DFT results

1. Ta4Nb3Au (space group Pmmm): r2SCAN resistivity times mean free path along worst axis 12.9 ×10⁻¹⁶ Ω m²